compound; symmetry; system; theory; remark; result
rhombohedral Mg2Cr3GaS8; R-3m; -; DFT (r2SCAN); not the ground state; "length of lattice vector a 7.217 Å; c-axis lattice parameter 17.69 Å"
triclinic Pb7S2Se2Te3; P-1; -; hybrid DFT (HSE06); -; volume 30.7 Å³/atom
hexagonal Ti2NAs; P6_3/mmc; point defect Bi_Ti, 1/16 substitution; hybrid DFT (HSE06); -; substitutional energy 7.57 eV
MgTaRu2; Fm-3m; Hf substituting for Ta, 25% Hf; v2-sregTM; doubtful: differences from other cells or methods may come from unequal k-meshes, smearings or other settings; DOS within ~0.4 eV of EF 0.794 states/eV per atom